DFT results

Formula; Symmetry; System; Theory; Remark; Result
Al4GeO4; Cmc21, orthorhombic; -; r²SCAN0; -; calculated minimum vertical band gap 4.525 eV
Cd2Ge2PSb3; C2, monoclinic; keeping the Zn2Ge2Sb3P lattice; DFT (PBEsol); -; calculated minimum vertical band gap 0.269 eV
CdMg2Te4Zn; Cm, monoclinic; uniaxial [001] strain of -1%; TPSSh; -; calculated minimum vertical band gap 2.217 eV
BaCaO6TiZr; P4mm, tetragonal; keeping the BaPbZrTiO6 lattice; DFT (r2SCAN); -; calculated minimum vertical band gap 2.473 eV
CBr3F3Ge; C2/m; at 1 GPa; r²SCAN+D3(BJ); -; calculated minimum vertical band gap 3.767 eV
ordered Cd0.75Hg0.25S; R3m, rhombohedral; -; MN15; -; "calculated minimum vertical band gap 2.754 eV; median energy of optical excitations 8.012 eV"
LaO6Sc2Y; P4/mmm, tetragonal; -; evGW0@r²SCAN; -; calculated minimum vertical band gap 4.029 eV
C10H4F2O2S; Pnma; -; r²SCANh; -; calculated minimum vertical band gap 4.538 eV
AlAsB3P3; Cm, monoclinic; -; hybrid DFT (HSE06); -; calculated minimum vertical band gap 1.629 eV
COS; R3m, rhombohedral; at a pressure of 1.5 GPa; HSE06+D3; -; "calculated minimum vertical band gap 6.102 eV; hole effective mass (harmonic mean over directions) 3.142 mₑ"
ordered Si0.125Ge0.875; P-4m2, tetragonal; uniaxial [001] strain of -1.5%; hybrid DFT (HSE06); -; calculated minimum vertical band gap 0.872 eV
Cl2FLa; R3m, rhombohedral; uniaxial [1-100] strain of +1.5%; r²SCAN+D3(BJ); doubtful: two programs disagree under rev-vdW-DF2; calculated minimum vertical band gap 4.790 eV
F6TiZn; Fm-3m, cubic; -; evGW0@r²SCAN; doubtful: the step to a band edge, which was taken from another method's bands, may not hold here; calculated minimum vertical band gap 9.986 eV
LiLuH4; I41/a; -; DD-r²SCANH; -; "calculated minimum vertical band gap 4.730 eV; median energy of optical excitations 8.618 eV"
CaMg5As4; P-3m1; +2% biaxial strain in the (0001) plane; DFT-LDA; -; calculated minimum vertical band gap 0.969 eV
orthorhombic Al2O12W3; -; -; DD-r²SCANH; -; calculated minimum vertical band gap 7.988 eV